At the rev-vdW-DF2//r²SCAN+rVV10 level, the etch step (*O)3HfF + HF(g) → (*O)2HfF2···*OH (HF adding across the Hf-O back bond; Hf in place of the reacting Si atom) on α-cristobalite SiO2(101) with 4.9 single silanols per nm² (1.63 nm² cell) (remark: r2SCAN+rVV10 missed its lab check on barriers; a lower path may exist) shows an intrinsic activation barrier (referenced to the adsorbed reactants) of 0.39 eV, an E(TS) − E(separated reactants) of -0.44 eV and a reverse barrier height of 0.35 eV.
At the r²SCAN+rVV10 level, the etch step (*Si)2SiH2 + H(g) → (*Si)SiH3 + *Si• (H• breaking the Si-Si back bond; once the site has reacted with 1 H2) on Si(100)-(2×1), with one H on each dimer atom (1.18 nm² cell) (remark: this method missed its lab check on barriers; no saddle was found; semilocal DFT tends to lower or remove radicals' barriers) shows an activation barrier relative to the initial state of 0.00 eV.